Compound	Space group	Method	Remark	Result
ordered Sr₀.₅Ca₀.₅Sb₂	P-1, no. 2	PET-OMat-S (machine-learned potential)	-	shear modulus (Hill average) 16.85 GPa; Young's modulus (Hill average) 42.56 GPa; highest zone-centre vibration of the computed cell 157.9 cm⁻¹; energy of mixing from SrSb2 and CaSb2 in the P21/m structure 8.925 meV/atom; Poisson's ratio (Hill average) 0.263; longitudinal speed of sound in a polycrystal 3.087 km/s
TiNb₂Mo₃	Cmmm, no. 65	MACE-MPA-0 (machine-learned potential)	-	shear modulus (Hill average) 50.12 GPa; Young's modulus (Hill average) 139.3 GPa; Poisson's ratio (Hill average) 0.390; longitudinal speed of sound in a polycrystal 5.668 km/s; transverse speed of sound in a polycrystal 2.408 km/s; elastic Debye temperature 317.1 K
Ir₄In₄AlB	C2/m, no. 12	MACE-MPA-0 (machine-learned potential)	-	shear modulus (Hill average) 54.73 GPa; Young's modulus (Hill average) 145.4 GPa; highest zone-centre vibration of the computed cell 515.8 cm⁻¹; Poisson's ratio (Hill average) 0.328; longitudinal speed of sound in a polycrystal 4.180 km/s; transverse speed of sound in a polycrystal 2.113 km/s
ZrMoNiSi₃	Amm2, no. 38	MACE-MPA-0 (machine-learned potential)	-	shear modulus (Hill average) 53.43 GPa; Young's modulus (Hill average) 143.0 GPa; Poisson's ratio (Hill average) 0.339; longitudinal speed of sound in a polycrystal 5.980 km/s; transverse speed of sound in a polycrystal 2.955 km/s; elastic Debye temperature 401.1 K
Ru₂Ge	P-62m, no. 189	PET-OMAD-S (machine-learned potential)	-	shear modulus (Hill average) 77.45 GPa; Young's modulus (Hill average) 209.4 GPa; elastic constant C11 338.4 GPa; elastic constant C12 226.1 GPa; elastic constant C13 175.8 GPa; elastic constant C33 306.0 GPa
LaMg₆Al₂	P4/mmm, no. 123	PET-OMat-S (machine-learned potential)	-	shear modulus (Hill average) 25.15 GPa; Young's modulus (Hill average) 63.15 GPa; elastic constant C11 70.37 GPa; elastic constant C12 27.86 GPa; elastic constant C13 33.26 GPa; elastic constant C33 58.62 GPa
ZrZnAg	P4/nmm	MACE-MPA-0 (machine-learned potential)	-	shear modulus (Hill average) 30.13 GPa; Young's modulus (Hill average) 80.91 GPa; elastic constant C11 115.0 GPa; elastic constant C12 58.16 GPa; elastic constant C13 80.09 GPa; elastic constant C33 106.0 GPa
RbAlC₂O₆	R-3, no. 148	SevenNet-0 (machine-learned potential)	-	shear modulus (Hill average) 27.59 GPa; Young's modulus (Hill average) 68.94 GPa; elastic constant C11 152.0 GPa; elastic constant C12 23.29 GPa; elastic constant C13 26.36 GPa; elastic constant C33 38.78 GPa
Ca₃SeO₆	R-3, no. 148	PET-OMat-S+D3(BJ) (machine-learned potential)	-	shear modulus (Hill average) 57.74 GPa; Young's modulus (Hill average) 149.0 GPa; elastic constant C11 221.2 GPa; elastic constant C12 84.47 GPa; elastic constant C13 61.81 GPa; elastic constant C33 207.8 GPa
TiAg₂	P6/mmm, no. 191	PET-OMAD-S (machine-learned potential)	-	shear modulus (Hill average) 39.37 GPa; Young's modulus (Hill average) 106.3 GPa; elastic constant C11 204.3 GPa; elastic constant C12 122.1 GPa; elastic constant C13 41.55 GPa; elastic constant C33 250.0 GPa
NbTiGe	P-62m	MACE-MPA-0 (machine-learned potential)	-	shear modulus (Hill average) 96.45 GPa; Young's modulus (Hill average) 246.3 GPa; elastic constant C11 296.3 GPa; elastic constant C12 121.0 GPa; elastic constant C13 135.5 GPa; elastic constant C33 278.6 GPa
In₆PAs₄Sb	Pmm2, no. 25	PET-OMAD-S (machine-learned potential)	-	shear modulus (Hill average) 24.32 GPa; Young's modulus (Hill average) 63.22 GPa; Poisson's ratio (Hill average) 0.300; Vickers hardness (empirical estimate) 3.672 GPa; longitudinal speed of sound in a polycrystal 3.936 km/s; transverse speed of sound in a polycrystal 2.104 km/s
Ca₂PtCu₃	R-3m, no. 166	PET-OMat-S (machine-learned potential)	-	shear modulus (Hill average) 27.05 GPa; Young's modulus (Hill average) 72.88 GPa; elastic constant C11 108.7 GPa; elastic constant C12 60.74 GPa; elastic constant C13 61.15 GPa; elastic constant C33 134.1 GPa
Cd₆SeTe₅	P-4m2, no. 115	PET-OMat-S (machine-learned potential)	-	shear modulus (Hill average) 13.79 GPa; Young's modulus (Hill average) 36.63 GPa; elastic constant C11 57.59 GPa; elastic constant C12 18.81 GPa; elastic constant C13 30.08 GPa; elastic constant C33 46.64 GPa
CaZrPt₂	P4/mmm, no. 123	SevenNet-l3i5 (machine-learned potential)	-	shear modulus (Hill average) 32.61 GPa; Young's modulus (Hill average) 88.46 GPa; elastic constant C11 149.9 GPa; elastic constant C12 84.10 GPa; elastic constant C13 73.84 GPa; elastic constant C33 161.1 GPa
Hf2NbAl	P4/mmm	MACE-MPA-0 (machine-learned potential)	-	shear modulus (Hill average) 56.82 GPa; Young's modulus (Hill average) 149.5 GPa; elastic constant C11 204.2 GPa; elastic constant C12 97.90 GPa; elastic constant C13 119.1 GPa; elastic constant C33 147.6 GPa
BaLaCu2Sb2	P-3m1	PET-MAD-S 1.6 (machine-learned potential)	-	shear modulus (Hill average) 32.78 GPa; Young's modulus (Hill average) 82.51 GPa; elastic constant C11 110.7 GPa; elastic constant C12 41.23 GPa; elastic constant C13 34.95 GPa; elastic constant C33 78.15 GPa
MgHfAu₂	Fm-3m, no. 225	PET-OMAD-S (machine-learned potential)	-	shear modulus (Hill average) 40.56 GPa; Young's modulus (Hill average) 109.9 GPa; elastic constant C11 160.8 GPa; elastic constant C12 109.0 GPa; elastic constant C44 54.76 GPa; Poisson's ratio (Hill average) 0.355
Cu2CdGeS4	I-42m	PET-OMAD-S (machine-learned potential)	-	shear modulus (Hill average) 26.83 GPa; Young's modulus (Hill average) 72.12 GPa; elastic constant C11 101.9 GPa; elastic constant C12 69.93 GPa; elastic constant C13 65.31 GPa; elastic constant C33 90.49 GPa
SnSi₂	C2/m, no. 12	PBEsol	-	shear modulus (Hill average) 44.27 GPa; Young's modulus (Hill average) 110.0 GPa; Poisson's ratio (Hill average) 0.242; Vickers hardness (empirical estimate) 6.685 GPa; longitudinal speed of sound in a polycrystal 5.708 km/s
Ca₂AuB	R3m, no. 160	SevenNet-l3i5 (machine-learned potential)	-	shear modulus (Hill average) 12.37 GPa; Young's modulus (Hill average) 32.01 GPa; elastic constant C11 64.01 GPa; elastic constant C12 17.49 GPa; elastic constant C13 12.78 GPa; elastic constant C33 32.61 GPa
TaRhCo4	F-43m	r2SCAN	doubtful	shear modulus (Hill average) 84.32 GPa; Young's modulus (Hill average) 225.7 GPa; elastic constant C11 339.6 GPa; elastic constant C12 179.1 GPa; elastic constant C44 87.15 GPa; Poisson's ratio (Hill average) 0.338
BaIn₂O₄	P2₁/m, no. 11	MACE-MPA-0 (machine-learned potential)	-	shear modulus (Hill average) 36.84 GPa; Young's modulus (Hill average) 97.22 GPa; Poisson's ratio (Hill average) 0.320; longitudinal speed of sound in a polycrystal 4.712 km/s; transverse speed of sound in a polycrystal 2.426 km/s; elastic Debye temperature 318.8 K
ordered Ta₁.₅Nb₂.₅Pt	Amm2, no. 38	MACE-MPA-0 (machine-learned potential)	-	shear modulus (Hill average) 53.88 GPa; Young's modulus (Hill average) 148.1 GPa; highest zone-centre vibration of the computed cell 213.9 cm⁻¹; energy of mixing from Nb4Pt and Ta4Pt in the Fmmm structure -0.670 meV/atom; Poisson's ratio (Hill average) 0.375; longitudinal speed of sound in a polycrystal 4.523 km/s